DFT results

CaAl₄ [I4/mmm, no. 139], Al excess of 0.2 at.%
functional: r²SCAN + dilute-defect thermodynamics
remark: this method missed its lab check on diffusion in compounds
Ea,eff for V_Al-mediated diffusion along [001] at 300 °C (formation + migration): 1.20 eV
Ea = E_f + Em for diffusion along [001] mediated by Ca antisite-vacancy pairs at 300 °C, effective value: 5.65 eV
Q_eff (Al interstitial, ∥ c, 300 °C), formation plus migration: 2.60 eV

Ni₄YSi [Cmmm, no. 65], r²SCAN geometry, c < a < b setting
functional: LAK + Boltzmann transport with a constant relaxation time
remark: the same calculation in r2SCAN missed its lab check on Hall coefficients for a constant mean free path
295 K ordinary Hall coeff. (low field, B along a, − for electrons, + for holes): 0.306 ×10⁻¹⁰ m³/C
ordinary Hall effect (OHE) coefficient in a weak b-axis magnetic field at 295 K (negative for electrons): 0.146 ×10⁻¹⁰ m³/C
295 K low-field ordinary Hall coefficient (B along c, electrons negative, holes positive): -0.654 ×10⁻¹⁰ m³/C
295 K ordinary Hall coeff. (low field, avg. over directions, − for electrons, + for holes): -0.067 ×10⁻¹⁰ m³/C

Si-Ge bond breaking by HF(aq) in SiGe modeled as a Si(OH)₃-GeH₃ cluster, explicit solvation by 3 further H2O, 1 mol dm⁻³ etchant, by an associative mechanism
functional: PBE0-D3(BJ)/SMD//B3LYP-D4
remark: this method missed its lab check; in ωB97M-V/SMD it lies below a neighboring minimum, so is no barrier from that side
Gibbs free energy change at 25 °C from the isolated reactants to the third transition state (transfer of hydrogen): 27.0 kJ mol⁻¹

short-circuited metal-ferroelectric-metal capacitor of P4mm BaTiO₃(001) with SrO-terminated SrRuO₃(001) as the metal, 17 cation planes thick, ending in TiO2, cubic perovskite SrRuO3 strained to fit the film, abrupt single-domain model, with Hf in place of all the outermost cations at its top interface, polarized away from the top interface
functional: r²SCAN+rVV10
remark: not checked against measurements
out-of-plane internal field E_int in the film (positive if parallel to the polarization): -2.1 MV/cm

Ru_1 on Ag(111)
functional: transition-state theory on r²SCAN+rVV10
remark: this method missed its lab check on barriers; only a scale, as the barrier is under 3 kT
surface-diffusion hop rate per path, lowest-barrier direction, 25 °C: 3.2e+11 s⁻¹
surface-diffusion hop rate per path, lowest-barrier direction, 100 °C: 4.5e+11 s⁻¹
surface-diffusion hop rate per path, lowest-barrier direction, 250 °C: 6.5e+11 s⁻¹
surface-diffusion hop rate per path, lowest-barrier direction, 400 °C: 8e+11 s⁻¹

NH₂⁺ + Sc + 2e⁻ fragmentation channel of gas-phase Sc(NH₂) under electron ionization
functional: CCSD(T)//ωB97X-D3(BJ)
remark: not checked against measurements; spin-contaminated
thermochemical threshold Eth(0 K): 14.92 eV

AuMe3(PMe3) adsorbed on α-cristobalite SiO2(101) with 4.9 single silanols per nm², molecular adsorption, coverage 0.61 nm⁻²
functional: r²SCAN+rVV10
distortion energy of the surface on adsorption: 0.16 eV
E(adsorbate in adsorbed geometry) − E(relaxed free adsorbate): 0.05 eV
interaction energy of the deformed adsorbate and surface: -1.18 eV
dispersion component of the adsorption energy from the nonlocal correlation functional: -0.49 eV

gaseous SiH3(CF3), name: (trifluoromethyl)silane
functional: ωB97M-V//ωB97X-D3(BJ)
RMS radius of the orbital vacated by vertical ionization: 1.6 Å

neutral complex [Zr(C₂O₄)₂(H₂O)₄] in water, square antiprismatic, singlet, ligand bound by 4 carboxyl O; ligand, in any protonation state: oxalate
functional: ωB97M-V/SMD//B3LYP-D4 with no outer waters
Zr partial atomic charge (IAO): 1.80 e
mean intrinsic atomic orbital charge per oxalate ligand: -1.31 e
average net charge per water ligand from IAO population analysis: 0.21 e
intrinsic atomic orbital (IAO) charge of the most positive hydrogen: 0.444 e

(NH₂ + H)/Si(100)-(2×1) (one pair per dimer, all NH₂ on one side of the row), Si atom (bonded to H and 3 Cl, and to N of the surface) of intact adsorbed SiHCl3, coverage = 0.85/nm2
functional: r²SCAN ΔSCF on r²SCAN+rVV10 geometries
remark: its lab check passed, but had no case like this
BE(Si 2p3/2) relative to E_vac of the surface prior to adsorption (single-line experimental calibration): 106.68 eV
ΔBE(Si 2p3/2) vs. the substrate peak: 3.43 eV
initial-state Si 2p3/2 chemical shift referenced to the substrate signal: 2.08 eV
relaxation contribution to the Si 2p3/2 chemical shift with respect to the substrate peak: 1.35 eV

the reaction TiCpCl3* + Si* → TiCpCl2* + SiCl* on Si-terminated C54-TiSi2(111)
functional: optB88-vdW//rev-vdW-DF2
remark: this method puts whole depositions too far uphill; the surface itself rearranges
energy change of the surface reaction, each species adsorbed on its own: -0.18 eV

AlCl3 adsorbed on TiN(111), with a full layer of O in the places of the next N, and H on one O in three, coverage 1.08 per nm², intact
functional: r²SCAN+rVV10
remark: an idealized termination
Q_Bader(adsorbate), net: 0.13 e
work function change upon adsorption: 1.72 eV

free-standing (1̄11) slab of monoclinic (P21/c) HfO₂ with 5 cation layers, 6 H₂O(ads) per side per cell, cell area 44 Å²
functional: r²SCAN+rVV10
remark: not checked against measurements; some molecules are loosely bound and turn easily; sensitive to the arrangement of H; the k-mesh can miss a band edge
EA (bulk band edge, mean of both faces): 1.17 eV

wurtzite-structure GaN containing 12.5 at.% beryllium and 12.5 at.% hafnium relative to total cations, σ = 0, monodomain, single SQS configuration, Ga₃₆Be₆Hf₆N₄₈
functional: LDA
remark: not checked against measurements
elastic tensor component C11: 324 GPa
elastic tensor component C12: 140 GPa
elastic tensor component C13: 125 GPa
elastic tensor component C33: 292 GPa
elastic tensor component C44: 87 GPa

AlMo₃ [Pm3̄n, no. 223], Mo excess of 0.2 at.%
functional: RPBE + transition-state theory with r²SCAN vibrations
remark: the same calculation in r2SCAN missed its lab check on diffusion in compounds; a lower path may exist
Ea of the formula-unit net-transport diffusivity (not tracer) at 300 °C: 5.55 eV
base-10 logarithm of the diffusion coefficient for net transport of the compound as whole formula units, non-tracer, in cm²/s, at 100 °C: -75.1
base-10 logarithm of the diffusion coefficient for net transport of the compound as whole formula units, non-tracer, in cm²/s, at 300 °C: -49.3
base-10 logarithm of the diffusion coefficient for net transport of the compound as whole formula units, non-tracer, in cm²/s, at 400 °C: -42.0

the (20-21)[1-210] symmetric tilt grain boundary in AlB2-type TiB2
functional: r2SCAN
remark: not checked against measurements
grain boundary energy: 2.424 J m⁻²
area-normalised excess volume: 0.07 Å